Simulation summary

| Crystal | Space group | Functional | Bulk modulus B [GPa] |
|---|---|---|---|
| TlInO<sub>2</sub> | R-3m | DFT-r2SCAN | 106 |